DFT results

According to harmonic transition-state theory on r2SCAN+rVV10//rev-vdW-DF2, the reaction Ir(EtCp)(chd)* + O* → Ir(cyclo[CH2CHCHCHCHCH])(EtCp)* + OH* on Ir(111) (chd: 1,3-cyclohexadiene) (remark: the same calculation in rev-vdW-DF2 missed its lab check on barriers; an adsorbate's ring lies on the surface, and has nearly left its metal) has a common logarithm of the rate constant of the back reaction in s⁻¹ per site, at 300 °C and unit coverages of -21.1.

According to harmonic transition-state theory on RPBE//rev-vdW-DF2, the reaction of adsorbed RuCl2(CO)3 with adsorbed AlH2 to form adsorbed RuCl(CO)3 and AlH2Cl on Ru(0001) (remark: a ligand is bound by another atom than usual; the barrier may be too low, as DFT didn't follow the whole path) has a common logarithm of the rate constant of the back reaction in s⁻¹ per site, at 300 °C and unit coverages of 0.8.

According to harmonic transition-state theory on RPBE//rev-vdW-DF2, the reaction Si2H6* → SiH3SiH2* + H* on Si-terminated Mo3Si(110) precovered with 7.4 Br per nm² (1.35 nm² cell) (remark: the layer rearranges into a higher form than its reference, and a lower one may exist; an adsorbed state may be short-lived) has a common logarithm of the rate constant of the back reaction in s⁻¹ per site, at 300 °C and unit coverages of 6.9.

At the harmonic transition-state theory on optB88-vdW//rev-vdW-DF2 level, the surface reaction SiH4(ads) → SiH3(ads) + H(ads) on Co/Si-terminated CoSi(100) initially covered with CH2CHCH2 at 3.4 per nm² (slab area 1.17 × 10⁻¹⁴ cm² per cell) (remark: the same calculation in rev-vdW-DF2 missed its lab check on clean surfaces' barriers; the layer rearranges into a higher form than its reference, and a lower one may exist) shows a common logarithm of the rate constant of the back reaction in s⁻¹ per site, at 300 °C and unit coverages of 11.4 and a common logarithm of the reaction probability per surface collision from the gas phase at 300 °C, layer blocking not included of 0.0.